short-circuited TiN(111)/Pca2_1-Hf$_{0.5}$Zr$_{0.5}$O$_{2}$(001)/TiN(111) heterostructure with each electrode terminated by its Ti plane, film 8 cation planes thick, ordered alloy, rock-salt TiN strained in-plane to the film, abrupt one-domain model, polarization measured against cubic fluorite, Ru-for-metal substitution in the electrode's first plane at the top interface, polarization toward the top interface; spin-polarized r2SCAN+rVV10 on geometries relaxed without spin (remark: the same calculation in HSE06 missed its lab check); electron barrier height for polarization directed away from the interface: 1.14 eV; electron barrier Φ$_{e}$ at the interface with positive bound polarization charge: 2.68 eV; Schottky barrier for holes Φ$_{Bp}$ (P away from the contact): 3.53 eV; p-type Schottky barrier with polarisation pointing towards the interface: 1.98 eV
a shorted capacitor of polar (Pca21) Hf0.5Zr0.5O2 (111) between Ru(0001) electrodes, 6 cation planes thick, ordered alloy, hcp Ru strained to fit the film, abrupt single-domain model, polarization counted from cubic fluorite, with Hf in place of all the outermost cations at its top interface, polarized toward the top interface; PBEsol on r2SCAN+rVV10 geometries (remark: the same calculation in HSE06 missed its lab check); electron barrier height for polarization directed away from the interface: 1.55 eV; electron barrier Φ$_{e}$ at the interface with positive bound polarization charge: 1.64 eV; Schottky barrier for holes Φ$_{Bp}$ (P away from the contact): 2.46 eV; p-type Schottky barrier with polarisation pointing towards the interface: 2.37 eV